Calculated properties

[HISS] FePt2Ni (space group I-4m2), (100) surface, 5.6 Å film: density of states within about 0.2 eV of the Fermi level = 0.307 states/eV per atom, largest spin moment on one atom = 3.597 μB
[HSE06] Mg₂CdSe₃ (space group Cc): lattice constant a = 7.358 Å, lattice constant b = 12.74 Å, lattice constant c = 7.365 Å, density = 4.060 g/cm³, mean distance to the nearest neighbour = 2.586 Å, β of the conventional cell = 109.5 °
[HSE06] Ca₃Pd₂Au(010) (space group Cmmm), thickness t = 14.8 Å: calculated band gap = 0.00 eV
[r2SCAN] Ca₂Pt₄ZnSi₃ (space group P4̄m2), Ga_Pt center (site 2 of 3), substituted fraction x = 1/16: lattice constant a = 4.210 Å, lattice constant c = 9.969 Å, mean distance from the doped site to its 4 nearest neighbours = 2.523 Å, change in volume per atom = 0.357 %
[PET-MAD-S 1.6 (machine-learned potential)] PbSn₅SeS₅ (space group P1): elastic Debye temperature = 185.5 K
[HISS] ordered Ge₀.₇₅Si₀.₂₅(110) (space group I4̄2d), 11.9 Å layer with hydrogen surface passivation: calculated band gap = 1.83 eV
[HSE06] MoRh2 (space group Pnma), (001) surface, 8.2 Å film: work function = 4.21 eV
[PBEsol] Ti₃TaMn₂, (101) film, thickness t ≈ 11 Å (ordered-cell indices): work function = 3.83 eV